DFT results

When the band of the O-H stretch of hydrogen-bonded OH bonded to Si (the lower in wavenumber of 2 such; one mode per cell) at the reacting site after the step Si-O-H* + HfCl4 → Si-O-HfCl3* + HCl (earlier: SiCl4 binds at O-H and loses Cl as HCl, then H2O replaces the grafted group's Cl with OH, releasing HCl (three times)) on hydroxylated α-cristobalite SiO2(101) (single silanols, 4.9 OH/nm²) (1.6 nm² cell) is calculated with r2SCAN+rVV10 (remark: such values missed their lab check in r2SCAN+rVV10; the product may have lower forms), the harmonic wavenumber is 3368 cm-1 and the harmonic wavenumber with D in place of H is 2455 cm-1.